* (110) In₂CuPd₃ surface (P4/mmm, #123), 9.2-Å-thick slab: BEEF-vdW (remark: doubtful: it includes the strain energy of another functional's geometry) E_surf 0.8 J/m2
* Pt₃TiSi₆ (P3m1, #156), neutral Pt monovacancy (site 1 of 3), vs. pure elements, 30 atoms/cell: MS1 (remark: doubtful: it includes the strain energy of another functional's geometry) E_f 2.4 eV
* (112̄0) VMnCsCl₆ surface (P312, #149), 6.3-Å-thick slab: DFT (PBEsol) electron affinity (EA) 4.9 eV
* SbGaTe₃ (P2₁/m, #11), freestanding sheet, 1-layer-thick film: DFT (r2SCAN) (remark: doubtful: it includes the strain energy of another functional's geometry) E_form -0.2 eV atom⁻¹
* Al₂Ti₈C₃NO₂ (Cm, #8): DFT (r2SCAN) density ρ 4.596 g/cm³, avg. NN distance r_NN 2.195 Å, lattice parameter a 24.49 Å, b 3.008 Å, c-axis lattice parameter 5.210 Å, lattice angle β of the conventional cell 102.3 °
* La₂BaS₄ (I4̄2d, #122), Sb replacing S, 1 out of 16: DFT (r2SCAN) net spin magnetic moment per cell 1 μ_B, maximum spin magnetic moment on a single atom 0.352 μ_B
* (110) Ni₄Fe₃ surface (Immm, #71), 10.1-Å-thick slab: PET-OMat-S (machine-learned potential) E_surf 2.1 J/m2
* TlSO2F (P21/m): hybrid DFT (HSE06) avg. distance from S to its 2 NNs 1.462 Å
* Sn₄CuAu₂Co (P2/m, #10), Cd replacing Cu, 1 out of 4: hybrid DFT (HSE06) D(E) averaged from about 0.4 eV below to about 0.4 eV above E_F 0.363 states/eV per atom
* (101̄0) In₃AuSr₃Ge₂ surface (P6̄2m, #189), 19.6-Å-thick slab: vdW-DF3-opt2 computed band gap 0.0 eV
* SnPtTe (Pca2₁, #29), neutral Pt-on-Te antisite defect, 24-site supercell: hybrid DFT (HSE06) D(E) averaged from about 0.4 eV below to about 0.4 eV above E_F 0.094 states/eV per atom
* VW2Cr3 (P4/mmm), (101) surface, 11.2 Å film: r2SCAN+rVV10 computed band gap 0.0 eV
* (110) Al₂NiLu surface (Cmcm, #63), 11.1-Å-thick slab: v2-sregTM D(E) averaged from about 0.2 eV below to about 0.2 eV above E_F 0.588 states/eV per atom
* MoTi₃Si₄ (Cmc2₁, #36): HISS D(E) averaged from about 0.4 eV below to about 0.4 eV above E_F 0.427 states/eV per atom
* Na2ThP2 (P-3m1): r2SCAN+D4+SOC (remark: doubtful: it includes the strain energy of another functional's geometry) E_form -1.0 eV atom⁻¹
* MoBaSbO₆ (P312, #149): DFT (PBEsol) (remark: without LO-TO splitting) highest optical phonon frequency at Γ 681 cm⁻¹